formula  symmetry  method  remark  energy of formation [eV/atom]  experiment
Co₅Al₄Sn  P4/mmm, tetragonal  r²SCAN  -  -0.3  -
Sc₂SeS  R3̄m, rhombohedral  LDA  -  -2.0  -
La₂Rh₄CuNiB₂  I4/mmm, tetragonal  SevenNet-l3i5 (machine-learned potential)  -  -0.6  -
TiFeMo  Imma, orthorhombic  GGA-PBEsol  -  -0.1  -
Ag₅H₄F  R3̄m, rhombohedral  r²SCAN+D3(BJ)  -  0.0  -
Al₃W₂Mo  P2/m, monoclinic  HSE  -  0.0  -
MoWRh₄Cu₂  Cmmm, orthorhombic  HSE  -  -0.2  -
MnSbO₂I  P2₁/m, monoclinic  r²SCAN  not the ground state  -1.4  -
CdZn₇S₅Se₃  P3m1, trigonal  N12  -  -0.7  -
CaO₄  P2/m, monoclinic  r²SCAN+D3(BJ)  -  -1.1  -
ZrTa2C3  Immm  r²SCAN  -  -0.9  -
Mg₄Te₃O  P4̄3m, cubic  GGA-PBEsol  -  -1.1  -
Hf₂MnRu  Fm3̄m, cubic  GGA-PBEsol  -  -0.4  -
Rb₂TiBrCl₅  I4mm, tetragonal  LDA  doubtful: it includes the strain energy of another functional's geometry  -2.0  -
RbMgAuSe₂  Cmme, orthorhombic  rSCAN  doubtful: it includes the strain energy of another functional's geometry  -1.1  -
BeCdO₂  Pmn2₁, orthorhombic  HSE  -  -1.8  -
Mg₂BiAsP₂  P1, triclinic  HSE  -  -0.3  -
silver indium sulfide  R3m, rhombohedral  r²SCAN  -  -0.5  -
Ta2NbMo3  R-3m  HSE  doubtful: it includes the strain energy of another functional's geometry  0.0  -
ZrTiMoCu  F4̄3m, cubic  rev-vdW-DF2  doubtful: it includes the strain energy of another functional's geometry  -0.1  -
Zr₂Zn₂GaAl  P6̄m2, hexagonal  HSE  -  -0.5  -
CaCu₂SiTe₄  I4̄2m, tetragonal  optB88-vdW  doubtful: it includes the strain energy of another functional's geometry  -0.4  -
antimony selenide  P3̄m1, trigonal  r²SCAN+rVV10  -  -0.3  Sb2Se3 (Pnma): formation enthalpy -127.7 kJ/mol, or -0.2647 eV/atom (298 K)
Sn₅Ge₂Si₃  R3m, rhombohedral  OFR2  -  0.2  -
In₄HgSeTe₂  P2/m, monoclinic  HSE  -  -0.3  -
Hf₂CSi  P6₃/mmc, hexagonal  revTPSS  doubtful: it includes the strain energy of another functional's geometry  -0.9  -
cesium hafnium chloride  Fm3̄m, cubic  GGA-PBEsol  -  -2.1  -
PbGeS2Se2  C2/m  rVV10  -  -0.1  -
ScGeTe  P4/nmm  optB88-vdW  -  -0.8  -
Mg₇S₅SeTe  R3m, rhombohedral  MACE-MPA-0 (machine-learned potential)  -  -1.3  -
TaRe3  P2/m  PET-MAD-S 1.6 (machine-learned potential)  -  -0.1  -
CsCl-type cobalt monosilicide  Pm3̄m, cubic  AM05  -  -0.6  CoSi (P213): formation enthalpy -100 kJ/mol (298 K)